DFT results

With PBEsol, we obtain for ordered HgS<sub>0.5</sub>Se<sub>0.5</sub> (P4/mmm) a lowest optical phonon at the zone centre (negative if imaginary) of 38.15 cm⁻¹.